{"compound": "regular near-interface Si-N bond for nitrided SiO2 on polar-face 4H-SiC", "system": "1.6 Å into the amorphous SiO2 from interface 1, the Si face, (0001), of 4H-SiC against nitrided SiO2, total charge 0, reaction: Si-N + H2O → Si-OH + H-N", "method": "r2SCAN meta-GGA", "remark": "one path at one site in one model; may include a change elsewhere in the stack; only H's modes are counted; not checked against measurements", "ZPE correction to the forward barrier (H) [eV]": -0.133, "forward-barrier shift from zero-point motion with deuterium [eV]": -0.094, "ZPE(transition state) − ZPE(final state) for hydrogen [eV]": -0.123, "ZPE correction to the reverse activation energy (D) [eV]": -0.087, "reaction ZPE change, products minus reactants, with ¹H [eV]": -0.010, "zero-point energy contribution to ΔE of reaction, with deuterium [eV]": -0.007}
{"compound": "wurtzite AlN", "space_group": "P63mc", "system": "Be on Al's site next to C on N's site, charge 0, atom: Be with 3 N at 1.72 Å, part of the defect", "method": "HSE06 ΔSCF on r2SCAN geometries", "remark": "such values missed their lab check, which had only other elements", "Be 1s XPS chemical shift vs. Be on the Al site (q = -1) [eV]": 0.96}
{"compound": "cubic Y2O3", "space_group": "Ia-3", "system": "Al on Y's site, on the Y site with 6 O neighbours at a mean 2.28 Å, net spin 2 μB at charge +2 and 1 μB at charge +1", "method": "HISS + one-dimensional multiphonon theory with HSE06 coupling", "remark": "the host also self-traps holes; such values missed their lab check badly, and real capture can be far faster", "direct non-radiative multiphonon capture cross-section for holes at room temperature, defect initially in charge state +1 [cm²]": 4.3e-19}
{"compound": "V_N–H pair near the Al2O3/GaN(0001) heterointerface", "system": "1.5 Å deep in GaN, interface 1, Ga-face (0001) GaN/Al2O3", "method": "TASK", "remark": "one site in one model; the passivant doesn't stay bonded at the defect; includes a wider rearrangement of the stack; its depth differs with its charge; the same calculation in HSE06 missed its lab check", "defect transition level (+4/+2) above EV of GaN [eV]": 0.89, "defect transition level (+2/0) above EV of GaN [eV]": 1.99}
{"compound": "aqueous oxidation of the Ge-Ge bond of Ge(OGeH3)3-GeH3 (a cluster model of germanium under its native oxide) by HO2⁻", "system": "3 additional explicit water molecules, 1 M etchant, stepwise oxidation", "method": "ωB97M-V/SMD//B3LYP-D4", "remark": "this method missed its lab check; probably too high, as this functional overestimates saddles with a long O-O bond", "electronic energy of the second transition state relative to the separated reactants (Ge-O forms, Ge-Ge breaks and O-O breaks) [kJ/mol]": 4.9}
{"compound": "Si3H8* → SiH3SiHSiH3* + H* on tetragonal MoSi2(112), Si-terminated, 1.8 C6H6 nm⁻² precoverage", "system": "cell cross-section 1.65 nm^2", "method": "harmonic transition-state theory on optB88-vdW//rev-vdW-DF2", "remark": "the same calculation in rev-vdW-DF2 missed its lab check on clean surfaces' barriers; an adsorbed state may be short-lived", "log10 of the site-normalized backward rate constant in s⁻¹ at unit coverages, 300 °C": -0.1}
{"compound": "interstitial O near the SiO2/Al0.25Ga0.75N interfaces on both polar faces", "system": "0.3 Å into the amorphous SiO2 from interface 2, the N face, (000-1), of Al0.25Ga0.75N against SiO2, bonded to 1 Ga + 1 O + 1 Si at charge +2, bonded to 1 Ga + 1 Si at charge -2", "method": "HSE06 hybrid DFT", "remark": "one site in one model; a metastable level; not converged with the cell's size; an unsure charge correction; its depth differs with its charge; this method missed its lab check; includes rebonding", "optical (vertical) defect level for charge -1 → -2, referenced to the valence band edge of Al0.25Ga0.75N [eV]": 3.83, "E_relax after vertical transition (-1 → -2) [eV]": 2.80, "ΔQ (-1/-2) [amu^½ Å]": 14.6}
{"compound": "gaseous GeCl4(NH3)", "system": "name: amminetetrachlorogermanium", "method": "G0W0@ωB97X-D3(BJ)//ωB97X-D3(BJ)", "vertical ionization energy from occupied level 7 (counted from the HOMO, degenerate levels as one) [eV]": 14.9, "vertical ionization energy from occupied level 8 (counted from the HOMO, degenerate levels as one) [eV]": 18.2, "vertical ionization energy from occupied level 9 (counted from the HOMO, degenerate levels as one) [eV]": 18.7}